According to HSE, a neutral In-on-As antisite (site 1 of 3) in In6AlPAs6 [Imm2] (28-atom host supercell) has a calculated gap between the highest occupied and lowest unoccupied levels of 0.000 eV.
At the HSE12s level, V2TiGa2 [P4/mbm] shows a DOS within ~0.4 eV of EF of 0.657 states/eV per atom.
According to rMS-RPBEl, CrAu8Ag2 [P-1] (remark: not the ground state) has a net magnetic moment μ of 0.37 μB per atom.
At the GGA-PBEsol level, a (110) film of MnNi3Ga (about 8 Å thick (on the ordered crystal's own axes), with Pt for the outermost Ni) shows a calculated band gap of 0.00 eV.
At the GGA-PBEsol level, Ti3Cu4Si2 [P-62m] shows a DOS within ~0.2 eV of EF of 0.467 states/eV per atom, a polycrystalline shear modulus in the Voigt-Reuss-Hill approximation of 87.56 GPa, an isotropic Young's modulus in the Voigt–Reuss–Hill (VRH) scheme of 222.8 GPa, a C11 of 265.0 GPa, a C12 of 97.59 GPa and a C13 of 126.2 GPa.
At the PET-MAD-S 1.6+D3(BJ) (machine-learned potential) level, ordered Bi2Se0.25S1.25Te1.5 [Pm] shows a volume per atom of 30.2 Å3/atom.
At the r²SCAN level, Au substituting for Mn in Cs2MnCl4 [C2/m] (1 in 4) shows a lattice parameter along the a axis of 7.413 Å, a b of 7.410 Å, a c of 9.104 Å, a doped-site bond distance d_avg, averaged over the 6 nearest neighbours of 2.707 Å and a volume change per atom of 2.538 %.
According to SevenNet-0 (machine-learned potential), SrLi2AlSe4 [I222] (remark: doubtful: it relaxed to a cell whose proportions differ from the given one's by over 8%) has a volume per atom of 24.9 Å3/atom.
According to GGA-PBEsol, the TiNiAl6(010) surface [C2/m] (thickness t = 7.8 Å) has an average distance from each atom to its closest neighbor of 2.574 Å, a film thickness measured between the outermost atomic centers of 6.431 Å and a shortest interatomic distance of 2.382 Å.
According to PET-OMat-S (machine-learned potential), CoTi2Si2 [P4/mbm] has a bulk elastic modulus of 163 GPa.
At the r²SCAN level, the BaCaFeN2(010) surface [C2/m] (thickness t = 4.9 Å) (remark: not the ground state) shows an E_vac − EF of 2.60 eV.
According to HSE, a Co-for-Ti substitution in HfGa2-type TiAl2 (1 out of 8) (remark: doubtful) has an energy of substitution of 1.27 eV.